DFT results

LiCaP (space group P-62m), (10-10) surface, 12.0 Å film by DFT-PBEsol → mean nearest-neighbour (NN) spacing 2.675 Å, film thickness (nucleus to nucleus) 10.92 Å, shortest interatomic distance d_min 2.562 Å
InGa2Al2Sb5 (space group R3m), (11-20) surface, 6.7 Å film by DFT-PBE → calculated E_g^dir 0.389 eV
ordered VWS3.5Se0.5 (space group Pm) by DFT-r2SCAN → calculated bandgap energy 0.00 eV
KCl (space group Immm), neutral vacant K site (Va_K), under -1% of biaxial strain in the (110) plane, 32-atom cell by DFT-r2SCAN → cell spin magnetic moment 0.955 μB, largest local spin magnetic moment μ_spin 0.117 μB
ZrPI (space group P3m1), sheet, 1 layer by DFT (LDA) → formation energy from the elements -0.92 eV per atom
TiSi, film with its surfaces parallel to the (100) planes, about 10 Å thick, with V for the outermost Si by SCAN → mean density of states in a window of roughly ±0.2 eV centred on E_F 0.948 states/eV per atom
Zn3SSeTe (space group P3m1) by PET-OMat-S (machine-learned potential) → formation energy from the elements -0.62 eV per atom
beta-NaFeO2-type GaLiS2, neutral antisite Li on the S sublattice (Li_S) (site 1 of 2), 32-atom cell, from the pure elements by DFT-r2SCAN → defect formation energy 2.54 eV